{"compound": "calcium palladium vanadium oxide CaPdVO5", "space_group": "P-1, no. 2", "method": "DFT-HSE06", "computed smallest valence-to-conduction band separation at the same k-point [eV]": 1.08}
{"compound": "cerium chromium sulfide Ce5Cr2S12", "space_group": "C2/m, no. 12", "method": "DFT-HSE06", "computed smallest valence-to-conduction band separation at the same k-point [eV]": 0.46}
{"compound": "intermetallic MnAu8Zn2", "space_group": "C2/m, no. 12", "method": "DFT-r2SCAN", "Fermi-level density of states g(EF) in the presence of SOC [per eV per atom]": 0.25}
{"compound": "Cm(OH)2Cl", "space_group": "P2_1/m, no. 11", "method": "r²SCAN shifted to the HSE06 gap", "static index of refraction (electronic only)": 1.83, "high-frequency relative permittivity": 3.34, "RI at 589 nm": 1.85, "birefringence Δn at long wavelengths": 0.032, "birefringence at a wavelength of 589 nm": 0.033, "Abbe number (νd)": 60}
{"compound": "BiSrBaSbO6", "space_group": "P-1, no. 2", "method": "DFT-r2SCAN", "Vzz at the Ba nucleus [×10²¹ V/m²]": -5.92, "EFG asymmetry parameter η at the Ba site": 0.56, "modulus of the barium nuclear quadrupole coupling e²Qq/h [MHz]": 33.8, "maximum barium nuclear quadrupole resonance (NQR) frequency [MHz]": 17.7, "Vzz at the Sr nucleus [×10²¹ V/m²]": -6.14, "EFG asymmetry parameter η at the Sr site": 0.25}
{"compound": "Sr3MnTiO7", "space_group": "I4mm", "method": "DFT-HSE06", "computed energy band gap [eV]": 2.00}
{"compound": "NaCo2(SeO4)2(OH)·H2O", "space_group": "Cm", "method": "r²SCAN+U", "largest sphere-integrated spin magnetisation [Bohr magnetons]": 2.59, "energy by which the best altermagnetic configuration is favored over the best non-altermagnetic one [meV per magnetic atom]": -1.1}
{"compound": "intermetallic Nb2MoMn", "space_group": "Fm-3m, no. 225", "method": "DFT-r2SCAN", "saturation magnetisation μ_0M_s [T]": 0.12, "spin polarization P at the Fermi energy [%]": -44}
{"compound": "lithium uranium oxide Li5UO5", "space_group": "C2/m, no. 12", "method": "r²SCAN+U", "E_form [eV/atom]": -2.59}
{"compound": "yttrium aluminum nitride Y3AlN", "space_group": "Cmcm, no. 63", "method": "DFT-r2SCAN", "C11 [GPa]": 159, "C12 [GPa]": 49.3, "C13 [GPa]": 44.1, "C22 [GPa]": 133, "C23 [GPa]": 52.2, "C33 [GPa]": 160}
{"compound": "barium silver sulfide BaAg2S2", "space_group": "I4/mmm, no. 139", "method": "DFT-r2SCAN", "Ag–S nearest-neighbor distance [Å]": 2.68, "Ba–S nearest-neighbor distance [Å]": 3.34}
{"compound": "potassium calcium cerium oxide K3CaCe2O6", "space_group": "C2/m, no. 12", "method": "r²SCAN+U", "mean Bader basin volume V_Bader of K [Å^3]": 19.2, "mean Bader basin volume V_Bader of Ca [Å^3]": 12.3, "mean Bader basin volume V_Bader of Ce [Å^3]": 17.1, "mean Bader basin volume V_Bader of O [Å^3]": 16.6}